At the PBE+U level, CoZr2O5 (Cmcm) shows a volume of 13.8 Å³ per atom.
According to PBE, antiperovskite ZnCNi3 ((001) in-plane biaxial strain of +2%) (remark: doubtful) has a strain normal to the (001) plane of -1.272 %.
According to LAK, Li2BiNbO6 (Amm2) (uniaxial [010] strain of -3%) (remark: doubtful) has a hole mass (harmonic mean over directions) of 3.889 m_e.
According to PBE, Pb2TiSnO6 (Pmm2) has an energy of formation of -1.85 eV per atom.
According to PBEsol, a two-dimensional crystal of Hf3S4Se2 has a mean distance to the nearest neighbour of 2.549 Å, a height between the outermost atoms of 3.053 Å, a lattice constant a of 3.632 Å, a lattice constant b of 18.84 Å and a mean distance from the Hf site to its 6 nearest neighbours of 2.569 Å.
At the PBE level, Au (Fm-3m) shows a bulk modulus of 139 GPa. Measurements on it find a bulk modulus of 165 GPa.
According to PBEsol+D3(BJ)-ATM, ordered Ge0.5Si0.5C (P-6m2) (+1% uniaxial deformation along [0001], cell otherwise fixed) has a computed band gap of 1.25 eV.
At the PBEsol+D3(BJ) level, InGa5P3As3 (Cm) ((001) in-plane biaxial strain of -1.5%) shows a hole mass (harmonic mean over directions) of 0.168 m_e.
At the HSE06@PBE level, zinc-blende AlAs (F-43m) ((001) in-plane biaxial strain of -2%) shows a computed smallest direct gap of 2.646 eV. Measurements on unstrained AlAs (zincblende, F-43m) find a smallest direct gap of 3.14 eV (300 K, transmission).
According to revPBE, AlB2-type VB2 has a density of states within about 0.2 eV of the Fermi level of 0.426 states/eV per atom and a mean Fermi velocity of 4.705 10⁵ m/s.
According to LDA, MgScGaO4 (R3m) (uniaxial [0001] strain of +1.5%) has a volume of 11.1 Å³ per atom.
At the rVV10 level, 2H-MoTe2 (uniaxial [1-100] strain of +3.6%) shows a lowest optical phonon at the zone centre (negative if imaginary) of 21.73 cm⁻¹.
At the PBE+D3(BJ) level, ordered TaWSe3.5Te0.5 (P3m1) shows an energy of formation of -0.61 eV per atom.
At the PBE level, β-Ge3N4 shows a volume of 12.7 Å³ per atom.
At the LDA level, NbW2MoSi8 (P2/m) ((010) in-plane biaxial strain of +2.25%) shows a volume of 13.8 Å³ per atom.
At the PBE level, NbSSe (P-6m2) (remark: doubtful: it includes the strain energy of another functional's geometry) shows an energy of formation of -0.94 eV per atom.